Task: estimate the HISS result for CaRbBrI2 (P2_1/m, no. 11).
Answer: electron effective mass 0.35 m_e

Task: estimate the EV93 result for Al4Te4BrClI2 (P1).
Answer: electron effective mass 0.41 m_e

Q: What does DFT (PBEsol) give for Ca4Bi4O8ICl3 (Cm)?
A: The electron effective mass is 0.74 m_e.

Task: estimate the rSCAN result for HfGeO4 (hafnium germanate) (I4_1/amd, no. 141).
Answer: electron effective mass 0.47 m_e

Q: What does r2SCAN meta-GGA give for Sn2SrRb2S4 (C2/m, no. 12)?
A: The electron effective mass is 0.42 m_e.

Q: What does r2SCAN+D3(BJ) give for ordered Al0.5Ga0.5SI (Pc, no. 7)?
A: The electron effective mass is 0.51 m_e.

Task: estimate the DFT (PBEsol) result for CuLa3O6 (P2/m, no. 10) (remark: doubtful).
Answer: electron effective mass 2.46 m_e

Task: estimate the TASK result for Na4AgCl5 (R-3m).
Answer: electron effective mass 0.73 m_e